Computed values

W–N bond scission in WO2(OH)-NHWO2OH (oxidized W nitride surface cluster) by aqueous HF in the presence of H3O⁺, 3 extra explicit H2O, [preassociated etchant] = 1 M, via initial coordination of the entering group to the metal / ωB97M-V/SMD//B3LYP-D4 (remark: this method missed its lab check; the change with temperature is unreliable; the metal has fewer neighbors than in many solids, so may react far more easily than its film; the metal may hold too few waters; ωB97M-V's barriers on metals are below measured ones; forms with a further bridge, which can be much lower, were left out) / maximum Gibbs energy rise from the reactants or any minimum to a later transition state at 80 °C 32.1 kJ mol⁻¹ / log10 k (Eyring, per bond, k in s⁻¹, 80 °C, 1 M preassociated etchant) 8.1
bixbyite In2O3 in Ia-3, Y_{In}, +2 charge state on the C2 indium site, excluding phonon scattering by free carriers / r²SCAN + T-matrix and Boltzmann transport (remark: this method missed its lab check on dopants that give free carriers; the defect's scattering is probably a little low) / phonon thermal conductivity at room temperature and a defect density of 1 × 10¹⁷ cm⁻³ 13.4 W m-1 K-1 / lattice thermal conductivity (LTC) with 1 × 10^18 defects/cm^3 at room temperature 13.4 W m-1 K-1 / lattice thermal conductivity κ_l (300 K, 1e19 defects/cm³) 13.1 W m-1 K-1 / lattice thermal conductivity (LTC) with 1 × 10^20 defects/cm^3 at room temperature 11.1 W m-1 K-1 / κ_lat(300 K) at a defect concentration of 1×10²¹ cm⁻³ 6.31 W m-1 K-1
monoclinic HfO2, Ir_{i}, charge 0, spin 1/2, about C1 symmetry, nucleus: Hf with 7 O at 2.11 to 2.25 Å and 1 Ir at 2.51 Å, 2.51 Å from the atom with the most spin / HSE06 hybrid DFT (remark: this charge is never the stable one) / ∫(ρ↑ − ρ↓) dV over the atom's Voronoi cell -0.013 electrons / site-projected net spin of p character (PAW sphere) -0.001 electrons / atomic d spin population ρ_d (PAW sphere) -0.009 electrons
amorphous mixed oxide of indium, gallium and zinc in the atomic proportions 2:1:3, Zn atom (bonded to 3 O; 3.88 Å from the defect) at interstitial H (charge -1; as H on metal; nearest metals Ga at 1.6 Å, Zn at 1.9 Å, Zn at 3.1 Å, In at 3.2 Å and In at 3.3 Å) / r2SCAN meta-GGA (remark: not checked against measurements; a learned potential made the glass; usually not the lowest form at this charge; includes a lasting rearrangement of the glass; without the cell's charged background, about 0.2 eV higher per unit of positive charge; with the core hole its sign may differ) / initial-state ΔBE(Zn 1s) vs. the Zn mean in the defect-free film 0.54 eV / initial-state chemical shift of the Zn 1s XPS binding energy from the same atom's defect-free value 0.02 eV
gas-phase protolysis Ru(Me-amd)2(CO)2 + H2O2 → Ru(Me-amd)(OOH)(CO)2 + HMe-amd, HMe-amd: N,N'-dimethylacetamidine, Me-amd: N,N'-dimethylacetamidinate / ωB97X-D3(BJ) / entropy change from separated reactants to the transition state on the singlet potential energy surface at 298 K and 1 bar -189.6 J/(mol K) / zero-point vibrational energy contribution to the enthalpy of activation from separated reactants along the singlet path 7.5 kJ mol⁻¹
SiH2CH3 adsorbed on Ni/Si-terminated NiSi(111) precovered with 0.6 iPr-dad per nm², 1.54 nm² cell, iPr-dad: 1,4-diisopropyl-1,4-diazabutadiene / rev-vdW-DF2 (remark: this method missed its lab check on clean surfaces; the clean surface's cell may differ in width) / E_ads − E_ads(clean surface), positive if weaker -0.02 eV
gas-phase protolysis Sc(Me-amd)3 + HCl → Sc(Me-amd)2Cl + HMe-amd, HMe-amd: N,N'-dimethylacetamidine, Me-amd: N,N'-dimethylacetamidinate / collision theory for hard spheres 5 Å across (remark: not checked against measurements; no saddle was found, and the real rate may be far lower) / common logarithm of an upper bound on the second-order rate coefficient in cm³ molecule⁻¹ s⁻¹ at 100 °C in the infinite-pressure limit -9.4 / common logarithm of an upper bound on the second-order rate coefficient in cm³ molecule⁻¹ s⁻¹ at 200 °C in the infinite-pressure limit -9.4 / common logarithm of an upper bound on the second-order rate coefficient in cm³ molecule⁻¹ s⁻¹ at 300 °C in the infinite-pressure limit -9.3 / common logarithm of an upper bound on the second-order rate coefficient in cm³ molecule⁻¹ s⁻¹ at 400 °C in the infinite-pressure limit -9.3
4H-SiC in P63mc, vanadium (V, which isn't a vacancy) on Si's site next to interstitial C, 4H polytype, charge 0, spin 1/2, on the quasi-cubic site of Si, about Cs symmetry, nucleus: Si with 4 C at 1.85 to 1.89 Å, 3.33 Å from the atom with the most spin, mean of 2 alike / r²SCAN on HSE06 geometries (remark: the isotropic part lacks core polarization) / isotropic hyperfine constant a(²⁹Si) -88.2 MHz / b(²⁹Si) (A∥ = a + 2b) -8.17 MHz
ordered Mg0.75Cd0.25Te in P-43m, Bi_{Mg}, ordered alloy / r²SCAN+rVV10 with HSE06 band edges (remark: such peaks were too low in GaN) / vertical emission energy for radiative hole capture by the 0 state 1.06 eV
CdTe (F-43m) with As on 1.56% of the Te sites (2.3×10²⁰ cm⁻³), periodic array of neutral dopants, at the undoped r2SCAN+rVV10 lattice, no spin-orbit coupling / r2SCAN meta-GGA (remark: not checked against measurements) / band velocity at E_F normalised to the undoped value after correction for band folding by the dopant array 0.94 / fraction of spectral weight remaining in the unfolded band at the Fermi surface (FS) 86 % / projection of the band onto As atoms at the Fermi surface 5.4 % / band weight on replaced host atom (undoped, at FS) 1.3 %
the gas-phase ligand exchange Co(Me-amd)2 + Al(CH3)3 → Co(Me-amd)(CH3) + Al(Me-amd)(CH3)2, Me-amd: N,N'-dimethylacetamidinate / r²SCAN-D4//ωB97X-D3(BJ) (remark: not checked against measurements) / transition-state enthalpy at 298 K relative to the separated reactants, quartet path, step 1 of 2 -103.1 kJ mol⁻¹
lone Co adatom on the Mg-alloyed Ru(0001) surface, with Mg in 25% of top-layer sites / transition-state theory on PBEsol (remark: not checked against measurements; the added element's arrangement is assumed; the prefactor is assumed, and may be tenfold off) / surface exchange rate per path for the adatom at 25 °C 1.6e-17 s⁻¹ / surface exchange rate per path for the adatom at 100 °C 1.4e-11 s⁻¹ / surface exchange rate per path for the adatom at 250 °C 8.1e-05 s⁻¹ / surface exchange rate per path for the adatom at 400 °C 0.45 s⁻¹
ordered ZnSe0.25S0.75 in P-43m, Sn_{Zn}, ordered alloy / DD-RSH-CAM / max. stable charge state q 2 e / lowest charge state that is stable 0.00 e
layered hexagonal (held flat) AlN with Mg on 12.5% of the cation sites and Hf on 12.5% of the cation sites, with the dopants filling whole columns along c, Al36Mg6Hf6N48 cell at its equilibrium lattice parameters / r²SCAN+rVV10 / mean q_B(Al) 2.52 e / mean q_B(Hf) 2.35 e / mean q_B(Mg) 1.71 e / mean q_B(N) -2.40 e
normal spinel Al2MgO4, Au_{i} / r²SCAN with HSE06 band edges (remark: a lower state may be missing; a charge may not be stable; the carriers may be the host's own) / max. stable charge state q 5 e
single Al adatom on monolayer h-BN under 3% of biaxial tension / HSE06+D3(BJ)//r²SCAN+rVV10 (remark: the same calculation in r2SCAN+rVV10 missed its lab check on metal adatoms) / E_ads (vs. isolated atom, negative = bound) -0.440 eV
monoclinic ZrO2 in P21/c, Ga on Zr's site next to Hf on Zr's site, charge -1, atom: Hf with 7 O at 2.04 to 2.25 Å, part of the defect / r²SCAN ΔSCF (remark: such values missed their lab check, which had only other elements; the frozen core may make Hf's shifts 10 to 20% too large) / Hf 4f core-level binding energy shift relative to substitutional Hf on the Zr site in charge state 0 -0.26 eV / Hf 4f initial-state CLS vs. Hf_Zr (q = 0) -0.26 eV / final-state contribution to the Hf 4f core-level shift relative to Hf on the Zr site in charge state 0 0.00 eV
TiO2 in I41/amd, anatase structure, in shear on (001) along [010], other stresses relaxed / DFT (PBEsol) (remark: the same calculation in r2SCAN missed its lab check; in r2SCAN an instability sets in before the peak) / theoretical shear strength at the first true-stress peak 6.68 GPa
a-Ta2O5, one triplet O2 molecule, at one cell's bottleneck, in a ring of 6 Ta and 6 O atoms, centred 1.22 Å from the nearest atom of the undisturbed glass, closest contact O to O 2.34 Å / r²SCAN on r²SCAN+rVV10 geometries (remark: not checked against measurements; a learned potential made the glass; bonds of the glass change; the search can miss sites where the gas takes an electron or reacts) / permeation barrier (highest point on the lowest-barrier path through the glass, relative to the free gas) 2.80 eV / diffusion barrier (highest point on the lowest-barrier path through the glass, relative to the lowest-energy site) 2.88 eV
gas-phase dissociation Ag(Me-amd) → Ag + Me-amd, Me-amd: N,N'-dimethylacetamidinato / CCSD(T)//ωB97X-D3(BJ) (remark: not checked against measurements) / bond cleavage energy at 0 K 2.02 eV
the reaction Si2Cl6* → 2 SiCl3* on Si-terminated NiSi2(111) precovered with 5.2 CH2CHCH2 per nm², 1.15 nm² cell / harmonic transition-state theory on r²SCAN+rVV10//rev-vdW-DF2 (remark: the same calculation in rev-vdW-DF2 missed its lab check on clean surfaces' barriers; the surface itself rearranges; the layer has a lower arrangement that the search missed; the barrier may be too high, as the path starts above the reactants' lowest state; the layer rearranges into a higher form than its reference, and a lower one may exist; the search may have missed a lower arrangement of the layer; the barrier may be too low, as DFT didn't follow the whole path; may be too fast, as any rise to the separated fragments isn't counted) / log10(k_1/s⁻¹), forward step, T = 200 °C -58.6 / log10(k_1/s⁻¹), forward step, T = 300 °C -46.3 / log10(k_1/s⁻¹), forward step, T = 400 °C -37.6
AlRh in Pm-3m, vacancy-mediated migration of K, substitutional on the Al site, paired with V_Al / optB86b-vdW on r²SCAN geometries (remark: the same calculation in r2SCAN missed its lab check; an upper bound) / extrinsic diffusion activation energy (fixed vacancy concentration) 1.86 eV
initially unpassivated molybdenum (211) surface with sulfur adsorbed to an areal density of 4.1 atoms/nm², 0.97 nm² surface cell / r²SCAN+rVV10 (remark: r2SCAN+rVV10's magnetism here may be an artefact) / broken backbonds per supercell 0
amorphous In-Ga oxide (In:Ga = 1:5), O atom (bonded to 1 In and 2 Ga; 3.20 Å from the defect) at an O vacancy (charge +2; the missing O was bonded to 3 Ga; nearest metals Ga at 1.6 Å, Ga at 2.0 Å, Ga at 2.1 Å, In at 2.9 Å and Ga at 3.6 Å) / LAK on r²SCAN geometries (remark: such values missed their lab check; a learned potential made the glass) / ¹⁷O QCC (C_Q) 4.62 MHz